Computed values

Compound	Case	Functional	Remark	Result
amorphous InGaZnO_x (In/Ga/Zn molar ratio 1/3/6)	Ga atom (bonded to 5 O at 1.83 to 2.08 Å), pristine structure from quench run 4	r2SCAN meta-GGA	such values missed their lab check; a learned potential made the glass	⁷¹Ga NMR quadrupolar coupling parameter C_Q -9.5 MHz; quadrupole asymmetry parameter η 0.54
clean (010)-oriented NiSi surface (Pnma convention, b shorter than a and c)	N atom (bonded to C and N, and to Si of the surface) of intact adsorbed benzotriazole, adsorption density 0.89 nm⁻²	RPBE ΔSCF on r2SCAN+rVV10 geometries	its lab check passed, but had no case like this; the thin slab distorts; the surface is metastable, as it has a lower form	binding energy E$_{b}$ of the nitrogen 1s level with respect to the Fermi energy after calibration to one experimental line 399.14 eV